Simulation summary

Task: estimate the GGA-PBE result for Ca2PdCd (#38).
Answer: lattice constant a 4.585 Å, lattice constant b 4.158 Å, lattice constant c 11.36 Å, density 4.586 g/cm³, mean distance to the nearest neighbour 2.999 Å and shortest distance between two atoms 2.805 Å

Q: What does RPBE give for Ge3Si3N8 (Pm) (remark: doubtful: it includes the strain energy of another functional's geometry)?
A: The formation energy is -0.39 eV per atom.

Q: What does SevenNet-0+D3(BJ) (machine-learned potential) give for substitutional Sb on the Si site (Sb_Si) in ordered Sn0.5Si0.5O2 (#65) (1 in 4)?
A: The substitution energy is 4.11 eV.

Task: estimate the optB88-vdW result for SnSiGe2S4Se4 (#6).
Answer: density of states within about 0.4 eV of the Fermi level 0.168 states/eV per atom

Q: What does DFT-LDA give for a two-dimensional crystal of Sn2Ge6S3Se5 (#6) (1 layer)?
A: The electron affinity is 3.77 eV.

Q: What does GGA-PBE give for substitutional C on the N site (C_N) (site 1 of 2) in β-Sn3N4 (12.5% C)?
A: The lattice constant a is 9.086 Å, the lattice constant c is 3.431 Å, the mean distance from the doped site to its 3 nearest neighbours is 2.128 Å and the change in volume per atom is 2.075 %.

Task: estimate the PBE0@PBE result for a Zn2PI(11-20) slab (#156) (8.1 Å film).
Answer: ionization potential 6.31 eV

Task: estimate the vdW-DF-cx result for a CoNiCuAl3(010) slab (#38) (8.2 Å film) (remark: doubtful: it includes the strain energy of another functional's geometry).
Answer: surface energy 1.89 J/m²

Task: estimate the PBE+D3(BJ) result for a two-dimensional crystal of ordered WS1.75Te0.25 (#8) (1 layer) (remark: doubtful).
Answer: electron affinity 3.96 eV

Task: estimate the GGA-PBE result for a Zr2Ni(101) slab (#140) (6.0 Å film).
Answer: density of states within about 0.2 eV of the Fermi level 1.189 states/eV per atom

Q: What does revPBE give for Nb2V2CN3 (#8) (remark: doubtful: it includes the strain energy of another functional's geometry)?
A: The formation energy is -0.94 eV per atom.

Task: estimate the GGA-PBE result for a neutral missing O atom (v_O) in ordered Mg0.5Zn0.5O (#166) (28-atom cell).
Answer: calculated widest gap near the Fermi level 2.380 eV and calculated gap between filled and empty levels 2.380 eV
In the lab, Mg0.5Zn0.5O (alloy) shows a band gap of 4.5 eV (film, metastable solid solution).

Q: What does AM05 give for a (001)-oriented surface of crocoite (PbCrO4) (10.4 Å film) (remark: doubtful)?
A: The ionization potential is 7.23 eV.

Task: estimate the GGA-PBE result for a neutral Te vacancy in wurtzite CdTe (P63mc) (36-atom cell).
Answer: mean outward shift of the defect site's first shell of neighbours -0.302 Å and largest shift of a host atom 0.768 Å

Q: What does r²SCAN give for a neutral Cd-on-Zn antisite in MgCd2ZnS4 (Pm) (32-atom cell, from the pure elements)?
A: The formation energy is 0.18 eV.

Task: estimate the HSE result for an InGaAlAs3(11-20) slab (#156) (6.2 Å film).
Answer: electron affinity 4.60 eV

Task: estimate the r²SCAN result for ordered Zr0.5Ti0.5Te2 (#10) (remark: doubtful: the k-mesh, or the interpolation on it, may be too coarse).
Answer: density of states within about 0.2 eV of the Fermi level 0.296 states/eV per atom

Task: estimate the PET-MAD-S 1.6 (machine-learned potential) result for Cu substituting for Cd in Zn2CdSb2P4 (P-42m) (1 in 4).
Answer: substitution energy 0.76 eV

Task: estimate the GGA-PBEsol result for a neutral missing Hf atom (v_Hf) in rutile HfO2 (#136) (24-atom cell).
Answer: mean outward shift of the defect site's first shell of neighbours 0.166 Å and largest shift of a host atom 0.183 Å

Task: estimate the r²SCAN result for a face-centered cubic Al(110) slab (5.7 Å film) (remark: doubtful).
Answer: density of states within about 0.2 eV of the Fermi level 0.421 states/eV per atom

Q: What does GGA-PBE give for a neutral Ru vacancy (site 1 of 2) in ScRu2 (P63/mmc) (36-atom cell)?
A: The density of states within about 0.4 eV of the Fermi level is 1.042 states/eV per atom.

Q: What does GGA-PBE give for Al2GeSiO7 (Cm)?
A: The calculated band gap is 3.58 eV.

Q: What does GGA-PBE give for a (100)-oriented slab of Ga2O3 (about 12 Å thick)?
A: The electron affinity is 4.72 eV.

Task: estimate the r²SCAN result for a neutral missing Sn atom (v_Sn) in SnWO4 (#109) (24-atom cell).
Answer: density of states within about 0.4 eV of the Fermi level 0.366 states/eV per atom

Task: estimate the MACE-MPA-0 (machine-learned potential) result for a neutral missing N atom (v_N) (next to 3 Ti and 3 Zr) in Zr2Ti2CN3 (#160) (32-atom cell, from the pure elements).
Answer: formation energy 2.88 eV

Q: What does GGA-PBEsol give for MgCrPBr (#25)?
A: The net magnetic moment is 1.00 μB per atom.

Task: estimate the r²SCAN result for an YScInN3(100) slab (#12) (9.8 Å film).
Answer: ionization potential 3.27 eV

Task: estimate the GGA-PBEsol result for the (110) surface of Li2ScAg2 (C2/m) (3.5 Å film).
Answer: density of states within about 0.2 eV of the Fermi level 0.776 states/eV per atom

Task: estimate the MACE-MPA-0 (machine-learned potential) result for Ga substituting for Sb in TiSb2 (I4/mcm) (1 in 16).
Answer: substitution energy 0.52 eV

Task: estimate the PET-OMAD-S (machine-learned potential) result for In2GaAsP2 (Cc).
Answer: shear modulus (Hill average) 31.62 GPa, Young's modulus (Hill average) 81.58 GPa, highest zone-centre vibration of the computed cell 347.9 cm⁻¹, energy of mixing from Ga3AsP2 and In3AsP2 in the Cmc21 structure 2.684 meV/atom, Poisson's ratio (Hill average) 0.290 and Vickers hardness (empirical estimate) 4.775 GPa

Task: estimate the GGA-PBEsol result for substitutional As on the Ge site (As_Ge) in GeSi6C (#6) (1 in 4).
Answer: lattice constant a 6.040 Å, lattice constant b 3.644 Å, lattice constant c 6.400 Å, mean distance from the doped site to its nearest neighbour 2.072 Å and change in volume per atom 0.140 %

Task: estimate the GGA-PBEsol result for Y3CdGaS7 (#173).
Answer: density 4.553 g/cm³, mean distance to the nearest neighbour 2.494 Å, lattice constant a 9.588 Å, lattice constant c 6.169 Å and mean distance from Ga to its 4 nearest neighbours 2.272 Å